Q: What does r2SCAN+rVV10 give for NbPd<sub>3</sub> (112) (I4/mmm) on top of SnO<sub>2</sub> (100) (P4<sub>2</sub>/mnm), coincidence cell 2 (remark: this method failed a lab check: work of separation)?
A: The W<sub>sep</sub> is 2.51 J/m^2.

Task: estimate the r2SCAN+rVV10 result for BaB<sub>2</sub>Se<sub>6</sub> (001) (Cmce) on top of SrAu<sub>2</sub>O<sub>4</sub> (110) (I4<sub>1</sub>/a).
Answer: W<sub>sep</sub> 0.963 J/m^2, minimum distance across the interface d<sub>min</sub> 1.88 Å and interface dipole -0.971 eV

Q: What does r2SCAN+rVV10 give for WC (10-10) (P-6m2) on top of In<sub>2</sub>O<sub>3</sub> (110) (Ia-3), coincidence cell 2 (remark: this method failed a lab check: work of separation)?
A: The W<sub>sep</sub> is 1.83 J/m^2.

Q: What does r2SCAN+rVV10 give for Li<sub>2</sub>S (110) (Fm-3m) on top of Bi<sub>2</sub>GeO<sub>5</sub> (100) (Cmc2<sub>1</sub>)?
A: The W<sub>sep</sub> is 1.28 J/m^2, the minimum distance across the interface d<sub>min</sub> is 1.90 Å and the interface dipole is -0.635 eV.

Task: estimate the r2SCAN+rVV10 result for MgI<sub>2</sub> (0001) (P-3m1) on top of ZrO<sub>2</sub> (001) (P4<sub>2</sub>/nmc), coincidence cell 3.
Answer: W<sub>sep</sub> 0.257 J/m^2, minimum distance across the interface d<sub>min</sub> 3.39 Å and interface dipole -0.364 eV

Task: estimate the r2SCAN+rVV10 result for SnO<sub>2</sub> (110) (P4<sub>2</sub>/mnm) on top of GeO<sub>2</sub> (100) (P4<sub>2</sub>/mnm).
Answer: W<sub>sep</sub> 1.39 J/m^2, minimum distance across the interface d<sub>min</sub> 1.83 Å and interface dipole -0.376 eV

Task: estimate the r2SCAN+rVV10 result for P63mc AlN(11-20) on P-3m1 SrMg2Bi2(0001), fit 2.
Answer: W<sub>sep</sub> 1.00 J/m^2, minimum distance across the interface d<sub>min</sub> 2.05 Å and interface dipole 0.266 eV

Task: estimate the r2SCAN+rVV10 result for YNi<sub>2</sub> (110) (Fd-3m) on top of BaZrO<sub>3</sub> (110) (Pm-3m) (remark: this method failed a lab check: work of separation).
Answer: W<sub>sep</sub> 1.81 J/m^2